{"compound": "carbon", "space_group": "Fd3̄m", "system": "[100] tensile test at a constant confining pressure of 4 GPa, other stresses relaxed, stress and strain measured from the hydrostatically compressed state", "method": "r²SCAN", "true stress at 30% tensile strain [GPa]": 212.5}
{"compound": "silicon", "space_group": "Fd3̄m", "system": "tensile axis [111], superimposed isotropic tension held at 2 GPa, remaining stresses relaxed, with the hydrostatically expanded crystal as the stress and strain reference", "method": "RPBE", "true stress at 15% tensile strain [GPa]": 15.9, "true stress at 17.5% tensile strain [GPa]": 16.1, "true stress at 20% tensile strain [GPa]": 15.5}
{"compound": "gallium phosphide", "space_group": "F4̄3m", "system": "[110] tensile deformation with full transverse and shear relaxation", "method": "RPBE", "true stress at 15% tensile strain [GPa]": 12.2, "true stress at 17.5% tensile strain [GPa]": 13.1, "true stress at 20% tensile strain [GPa]": 13.8, "true stress at 22.5% tensile strain [GPa]": 14.2, "true stress at 25% tensile strain [GPa]": 14.4, "true stress at 27.5% tensile strain [GPa]": 14.3}
{"compound": "lithium niobate", "space_group": "R3c", "system": "LiNbO₃-type, uniaxial tension along [101̄1], other stress components relaxed", "method": "r²SCAN", "remark": "the structure may change to another form before the highest stress; past the first instability in r2SCAN", "true stress at 22.5% tensile strain [GPa]": 11.3}
{"compound": "aluminum arsenide", "space_group": "F4̄3m", "system": "[110] tensile deformation with full transverse and shear relaxation", "method": "RPBE", "true stress at 1% tensile strain [GPa]": 1.00, "true stress at 2.5% tensile strain [GPa]": 2.44, "true stress at 5% tensile strain [GPa]": 4.62, "true stress at 7.5% tensile strain [GPa]": 6.54, "true stress at 10% tensile strain [GPa]": 8.18, "true stress at 12.5% tensile strain [GPa]": 9.58}
{"compound": "gallium arsenide", "space_group": "F4̄3m", "system": "uniaxial strain ε_zz, z ⊥ (111), ε_xx = ε_yy = ε_xy = 0", "method": "PBEsol", "true stress at 1.2% tensile strain [GPa]": 1.67, "true stress at 3% tensile strain [GPa]": 3.97, "true stress at 6% tensile strain [GPa]": 7.31, "true stress at 9% tensile strain [GPa]": 9.92, "true stress at 12% tensile strain [GPa]": 11.7}
{"compound": "germanium", "space_group": "Fd3̄m", "system": "uniaxial strain ε_zz, z ⊥ (110), ε_xx = ε_yy = ε_xy = 0", "method": "r²SCAN", "true stress at 1.2% tensile strain [GPa]": 1.76, "true stress at 3% tensile strain [GPa]": 4.12, "true stress at 6% tensile strain [GPa]": 7.46, "true stress at 9% tensile strain [GPa]": 9.98, "true stress at 12% tensile strain [GPa]": 12.0, "true stress at 15% tensile strain [GPa]": 13.4}
{"compound": "ruthenium aluminide", "space_group": "Pm3̄m", "system": "[111] tensile test at a constant confining pressure of 4 GPa, other stresses relaxed, stress and strain measured from the hydrostatically compressed state", "method": "RPBE", "true stress at 1% tensile strain [GPa]": 3.05, "true stress at 2.5% tensile strain [GPa]": 7.06, "true stress at 5% tensile strain [GPa]": 12.6, "true stress at 7.5% tensile strain [GPa]": 16.7, "true stress at 10% tensile strain [GPa]": 19.7, "true stress at 12.5% tensile strain [GPa]": 21.6}
{"compound": "SiO2", "space_group": "P3121", "system": "α-quartz structure, in tension along [2-1-13], other stresses relaxed", "method": "PBEsol", "remark": "the indices depend on the axes' setting, which may be turned 180° about c from the usual one", "true stress at 12.5% tensile strain [GPa]": 15.9, "true stress at 15% tensile strain [GPa]": 20.7, "true stress at 17.5% tensile strain [GPa]": 25.3, "true stress at 20% tensile strain [GPa]": 30.0, "true stress at 22.5% tensile strain [GPa]": 34.5, "true stress at 25% tensile strain [GPa]": 38.7}
{"compound": "cobalt disilicide", "space_group": "Fm3̄m", "system": "CaF2 prototype, tensile axis ∥ [100], constant hydrostatic P = 8 GPa, other σ_ij relaxed, σ = ε = 0 under pressure alone", "method": "RPBE", "remark": "past the first instability in r2SCAN", "true stress at 30% tensile strain [GPa]": 30.1, "true stress at 32.5% tensile strain [GPa]": 32.4, "true stress at 35% tensile strain [GPa]": 34.5, "true stress at 37.5% tensile strain [GPa]": 36.3, "true stress at 40% tensile strain [GPa]": 37.8, "true stress at 42.5% tensile strain [GPa]": 39.0}
{"compound": "Ru", "space_group": "P63/mmc", "system": "under a constant hydrostatic pressure of 4 GPa, in tension along [2-1-10], other stresses relaxed, stress and strain counted from the hydrostatic state", "method": "RPBE", "true stress at 1% tensile strain [GPa]": 4.59, "true stress at 2.5% tensile strain [GPa]": 10.7, "true stress at 5% tensile strain [GPa]": 19.1, "true stress at 7.5% tensile strain [GPa]": 24.8, "true stress at 10% tensile strain [GPa]": 28.2, "true stress at 12.5% tensile strain [GPa]": 29.0}
{"compound": "nickel monoaluminide", "space_group": "Pm3̄m", "system": "[100] tensile deformation with full transverse and shear relaxation", "method": "RPBE", "true stress at 15% tensile strain [GPa]": 7.73, "true stress at 17.5% tensile strain [GPa]": 8.80, "true stress at 20% tensile strain [GPa]": 9.90, "true stress at 22.5% tensile strain [GPa]": 11.0, "true stress at 25% tensile strain [GPa]": 12.6, "true stress at 27.5% tensile strain [GPa]": 14.6}
{"compound": "La2O3", "space_group": "P-3m1", "system": "A-type structure, in tension along [10-10], other stresses relaxed", "method": "r²SCAN", "true stress at 15% tensile strain [GPa]": 8.90, "true stress at 17.5% tensile strain [GPa]": 9.98, "true stress at 20% tensile strain [GPa]": 11.0, "true stress at 22.5% tensile strain [GPa]": 11.8, "true stress at 24% tensile strain [GPa]": 11.9, "true stress at 25% tensile strain [GPa]": 11.9}
{"compound": "AlN", "space_group": "P63mc", "system": "wurtzite structure, in uniaxial strain normal to (11-20), lateral lattice held", "method": "r²SCAN", "true stress at 1.2% tensile strain [GPa]": 4.79, "true stress at 3% tensile strain [GPa]": 11.4, "true stress at 6% tensile strain [GPa]": 21.3, "true stress at 9% tensile strain [GPa]": 29.7, "true stress at 12% tensile strain [GPa]": 36.7, "true stress at 15% tensile strain [GPa]": 42.2}
{"compound": "rhodium", "space_group": "Fm3̄m", "system": "[111] tensile test at a constant confining pressure of 8 GPa, other stresses relaxed, stress and strain measured from the hydrostatically compressed state", "method": "PBEsol", "remark": "past the first instability in r2SCAN", "true stress at 10% tensile strain [GPa]": 39.1, "true stress at 12.5% tensile strain [GPa]": 43.6, "true stress at 15% tensile strain [GPa]": 46.7, "true stress at 17.5% tensile strain [GPa]": 48.7, "true stress at 20% tensile strain [GPa]": 49.8, "true stress at 22.5% tensile strain [GPa]": 50.1}
{"compound": "cadmium telluride", "space_group": "F4̄3m", "system": "[100] tensile deformation with full transverse and shear relaxation", "method": "RPBE", "true stress at 1% tensile strain [GPa]": 0.23, "true stress at 2.5% tensile strain [GPa]": 0.58, "true stress at 5% tensile strain [GPa]": 1.23, "true stress at 7.5% tensile strain [GPa]": 1.91, "true stress at 10% tensile strain [GPa]": 2.63, "true stress at 12.5% tensile strain [GPa]": 3.39}
{"compound": "MoSi2", "space_group": "I4/mmm", "system": "C11b structure, under a constant hydrostatic pressure of 8 GPa, in tension along [001], other stresses relaxed, stress and strain counted from the hydrostatic state", "method": "r²SCAN", "remark": "past the first instability in r2SCAN", "true stress at 12.5% tensile strain [GPa]": 40.5, "true stress at 15% tensile strain [GPa]": 43.3, "true stress at 17.5% tensile strain [GPa]": 44.8, "true stress at 20% tensile strain [GPa]": 45.2, "true stress at 22.5% tensile strain [GPa]": 44.3, "true stress at 25% tensile strain [GPa]": 43.0}
{"compound": "indium arsenide", "space_group": "F4̄3m", "system": "[100] tensile deformation with full transverse and shear relaxation", "method": "PBEsol", "true stress at 1% tensile strain [GPa]": 0.47, "true stress at 2.5% tensile strain [GPa]": 1.24, "true stress at 5% tensile strain [GPa]": 2.59, "true stress at 7.5% tensile strain [GPa]": 4.04, "true stress at 10% tensile strain [GPa]": 5.51, "true stress at 12.5% tensile strain [GPa]": 7.00}
{"compound": "palladium", "space_group": "Fm3̄m", "system": "[110] tensile deformation with full transverse and shear relaxation", "method": "RPBE", "true stress at 1% tensile strain [GPa]": 0.95, "true stress at 2.5% tensile strain [GPa]": 1.97, "true stress at 5% tensile strain [GPa]": 2.75, "true stress at 7.5% tensile strain [GPa]": 3.20, "true stress at 8.8% tensile strain [GPa]": 3.41, "true stress at 10% tensile strain [GPa]": 3.50}
{"compound": "SrTiO3", "space_group": "Pm-3m", "system": "cubic perovskite structure, in tension along [110], other stresses relaxed", "method": "r²SCAN", "remark": "in r2SCAN the structure is unstable, or nearly so, even before it's strained; run without spin, though a magnetic state lies lower at the highest stress", "true stress at 30% tensile strain [GPa]": 52.8, "true stress at 32.5% tensile strain [GPa]": 54.4, "true stress at 35% tensile strain [GPa]": 55.7, "true stress at 37.5% tensile strain [GPa]": 56.6, "true stress at 40% tensile strain [GPa]": 56.9, "true stress at 42.5% tensile strain [GPa]": 56.7}
{"compound": "Mo", "space_group": "Im-3m", "system": "in tension along [221], other stresses relaxed", "method": "PBEsol", "remark": "past the first instability in r2SCAN", "true stress at 22.5% tensile strain [GPa]": 33.8, "true stress at 23.5% tensile strain [GPa]": 34.1, "true stress at 25% tensile strain [GPa]": 33.7, "true stress at 27.5% tensile strain [GPa]": 32.4}
{"compound": "alumina", "space_group": "R3̄c", "system": "corundum structure, uniaxial tension along [101̄0], all other stress components relaxed", "method": "RPBE", "true stress at 1% tensile strain [GPa]": 3.54, "true stress at 2.5% tensile strain [GPa]": 8.49, "true stress at 5% tensile strain [GPa]": 15.5, "true stress at 7.5% tensile strain [GPa]": 20.5, "true stress at 8.8% tensile strain [GPa]": 21.9, "true stress at 10% tensile strain [GPa]": 22.4}
{"compound": "Al", "space_group": "Fm-3m", "system": "under a constant hydrostatic pressure of 8 GPa, in tension along [111], other stresses relaxed, stress and strain counted from the hydrostatic state", "method": "RPBE", "true stress at 15% tensile strain [GPa]": 13.6, "true stress at 17.5% tensile strain [GPa]": 14.8}
{"compound": "titanium", "space_group": "P6₃/mmc", "system": "[0001] tensile deformation with full transverse and shear relaxation", "method": "r²SCAN", "remark": "in r2SCAN the structure is unstable, or nearly so, even before it's strained; sensitive to the electronic smearing", "true stress at 1% tensile strain [GPa]": 1.55, "true stress at 2.5% tensile strain [GPa]": 3.85, "true stress at 5% tensile strain [GPa]": 7.70, "true stress at 7.5% tensile strain [GPa]": 11.4, "true stress at 10% tensile strain [GPa]": 14.2, "true stress at 12.5% tensile strain [GPa]": 16.1}
{"compound": "tantalum", "space_group": "Im3̄m", "system": "uniaxial strain ε_zz, z ⊥ (100), ε_xx = ε_yy = ε_xy = 0", "method": "RPBE", "remark": "the structure may change to another form before the highest stress; past the first instability in r2SCAN", "true stress at 51% tensile strain [GPa]": 32.3, "true stress at 54% tensile strain [GPa]": 32.2, "true stress at 57% tensile strain [GPa]": 32.1, "true stress at 60% tensile strain [GPa]": 31.9, "true stress at 63% tensile strain [GPa]": 31.8, "true stress at 66% tensile strain [GPa]": 31.7}
{"compound": "tantalum nitride", "space_group": "P6̄m2", "system": "WC structure, uniaxial tensile stress along [0001] superimposed on a constant 8 GPa hydrostatic pressure, stress and strain measured from the pressurized state", "method": "r²SCAN", "remark": "past the first instability in r2SCAN", "true stress at 17.5% tensile strain [GPa]": 103.3, "true stress at 20% tensile strain [GPa]": 111.6, "true stress at 22.5% tensile strain [GPa]": 118.5, "true stress at 25% tensile strain [GPa]": 124.1, "true stress at 27.5% tensile strain [GPa]": 128.3, "true stress at 30% tensile strain [GPa]": 130.9}
{"compound": "lithium tantalate", "space_group": "R3c", "system": "structure type LiNbO₃, uniaxial strain ⊥ (0001), laterally clamped", "method": "PBEsol", "remark": "past the first instability in r2SCAN", "true stress at 12% tensile strain [GPa]": 24.6, "true stress at 15% tensile strain [GPa]": 27.5, "true stress at 18% tensile strain [GPa]": 30.0, "true stress at 19.5% tensile strain [GPa]": 30.5, "true stress at 21% tensile strain [GPa]": 30.6, "true stress at 24% tensile strain [GPa]": 30.6}
{"compound": "tungsten disilicide", "space_group": "I4/mmm", "system": "C11b-type, stress-relaxed [100] tensile test, constant hydrostatic P = 8 GPa, stress and strain referenced to the unstretched crystal at P", "method": "r²SCAN", "true stress at 1% tensile strain [GPa]": 4.42, "true stress at 2.5% tensile strain [GPa]": 10.6, "true stress at 5% tensile strain [GPa]": 19.8, "true stress at 7.5% tensile strain [GPa]": 27.8, "true stress at 10% tensile strain [GPa]": 34.6, "true stress at 12.5% tensile strain [GPa]": 40.4}
{"compound": "indium phosphide", "space_group": "F4̄3m", "system": "[100] tensile test at a constant confining pressure of 4 GPa, other stresses relaxed, stress and strain measured from the hydrostatically compressed state", "method": "RPBE", "remark": "past the first instability in r2SCAN", "true stress at 27.5% tensile strain [GPa]": 17.9, "true stress at 30% tensile strain [GPa]": 18.5, "true stress at 32.5% tensile strain [GPa]": 18.7, "true stress at 35% tensile strain [GPa]": 18.2}
{"compound": "copper", "space_group": "Fm3̄m", "system": "[100] tensile test at a constant confining pressure of 4 GPa, other stresses relaxed, stress and strain measured from the hydrostatically compressed state", "method": "PBEsol", "true stress at 1% tensile strain [GPa]": 1.00, "true stress at 2.5% tensile strain [GPa]": 2.58, "true stress at 5% tensile strain [GPa]": 5.57, "true stress at 7.5% tensile strain [GPa]": 8.71}
{"compound": "tungsten", "space_group": "Im3̄m", "system": "uniaxial strain ε_zz, z ⊥ (100), ε_xx = ε_yy = ε_xy = 0", "method": "PBEsol", "remark": "past the first instability in r2SCAN", "true stress at 18% tensile strain [GPa]": 49.9, "true stress at 21% tensile strain [GPa]": 52.3, "true stress at 24% tensile strain [GPa]": 53.9, "true stress at 27% tensile strain [GPa]": 54.7, "true stress at 30% tensile strain [GPa]": 54.7, "true stress at 33% tensile strain [GPa]": 54.2}
{"compound": "GaN", "space_group": "P63mc", "system": "ordered alloy with Al on 1 of 4 Ga sites, wurtzite structure, neutral Ga3AlN4 cell of symmetry P3m1, Al fills whole (0001) planes, in tension along [0001], other stresses relaxed", "method": "r²SCAN", "true stress at 14% tensile strain [GPa]": 36.4, "true stress at 14.5% tensile strain [GPa]": 36.2, "true stress at 15% tensile strain [GPa]": 35.9, "true stress at 15.6% tensile strain [GPa]": 35.4, "true stress at 16.2% tensile strain [GPa]": 34.6, "true stress at 17.5% tensile strain [GPa]": 31.5}